First-principles data

Crystal; Space group; Case; expt.; Functional; Remark; Result
O1-nickel(IV) oxide; No. 164; Zn atom occupying a Ni lattice site, 5.56% Zn doping; -; r2SCAN+D3(BJ); -; "lattice parameter along the a axis 2.785 Å; c 4.377 Å; average bond length at the dopant site (6 nearest neighbors) 1.955 Å; change in cell volume per atom 0.450 %"
strontium titanium boride (SrTiB4); No. 65; -; -; r2SCAN; -; "lattice parameter along the a axis 3.129 Å; b-axis length 5.425 Å; c 7.724 Å; crystallographic density D_x 4.526 g/cm3; mean nearest-neighbour (NN) spacing 2.090 Å; avg. distance from Ti to its 12 NNs 2.388 Å"
BiO8SbY2; No. 65; -; -; HSEsol; doubtful; calculated maximum bandgap in the neighbourhood of the Fermi energy 1.783 eV
Cd3Pb4SeTe6; No. 2; neutral antisite Te on the Pb sublattice (next to 1 Se and 5 Te), 28-atom supercell, elemental reference states; -; PBEsol; -; E_f 1.26 eV
Cd2HgSe2Te (010); No. 8; film thickness 11.0 Å; -; LDA; -; electron affinity χ 4.83 eV
ZrTi2Se6; -; neutral Se vacancy (next to 1 Ti and 2 Zr) in a sheet, 27-atom cell, from the pure elements; -; r2SCAN+D3(BJ); doubtful: it includes the strain energy of another functional's geometry; E_f 2.57 eV
γ-trisilicon tetranitride; No. 227; -; Si3N4 (amorphous): electron mass = 0.5 m_e (film, approximate value); HSE06; -; electron effective mass m* 0.37 m0
TaNb2W2Mo intermetallic; No. 65; (100) face, film thickness 9.6 Å; -; optPBE-vdW; -; D(E) averaged from about 0.2 eV below to about 0.2 eV above E_F 1.266 states/eV per atom